DFT-LDA gives the (100) surface of CaRuCuSi2 in I-4m2 (9.9 Å film) a N(E) within ~0.2 eV of EF of 0.522 states/eV per atom.
r2SCAN+SOC gives the (1 1 0) face of Se₄Zr₅ in I4/m (t_film = 7.3 Å) (remark: doubtful) a N(E) within ~0.2 eV of EF of 0.407 states/eV per atom.
HISS predicts that the (0 0 1) face of FePt₂ in I4₁/amd (t_film = 23.0 Å) has a N(E) within ~0.2 eV of EF of 0.323 states/eV per atom, a degree of spin polarisation around EF of 7.24 % and a largest atomic spin magnetic moment of 3.670 μ_B.
r2SCAN meta-GGA predicts that the (0 0 1) face of GeNi₂Si in P2₁/m (t_film = 5.7 Å) has a N(E) within ~0.2 eV of EF of 0.511 states/eV per atom.
DFT-LDA predicts that the (0 0 1) face of Al₄Cu₂Ti₃ in C2/m (t_film = 6.8 Å) has a N(E) within ~0.2 eV of EF of 0.815 states/eV per atom.
WC predicts that a (100) film of LaRhPdSbAs (about 9 Å thick (on the ordered crystal's own axes)) has a N(E) within ~0.2 eV of EF of 0.603 states/eV per atom.
r2SCAN+SOC predicts that Cu₂HfRb₂Te₄ in C2/m has a N(E) within ~0.2 eV of EF of 0.101 states/eV per atom.
DFT (PBEsol) gives AgBa₅Zn₄ in P4/mmm a N(E) within ~0.2 eV of EF of 0.843 states/eV per atom, a G_VRH of 16.20 GPa, a VRH-averaged elastic modulus E of 40.00 GPa, an elastic stiffness c11 of 44.20 GPa, an elastic stiffness c12 of 15.80 GPa and an elastic stiffness c13 of 16.09 GPa.
HSE12s gives the (1 1 0) face of AgCoZr₄ in P4/mmm (t_film = 6.8 Å) a N(E) within ~0.2 eV of EF of 0.594 states/eV per atom and a largest atomic spin magnetic moment of 1.934 μ_B.
r2SCAN meta-GGA predicts that CuIr in P4/nmm has a N(E) within ~0.2 eV of EF of 0.642 states/eV per atom and a mean Fermi velocity ⟨vF⟩ of 3.671 10⁵ m/s.
DFT-LDA predicts that a sheet of Bi3S4 in R-3m (1 layer) has a N(E) within ~0.2 eV of EF of 0.313 states/eV per atom.
r2SCAN meta-GGA gives HfMn₂P₂ in I4/mmm a N(E) within ~0.2 eV of EF of 0.646 states/eV per atom.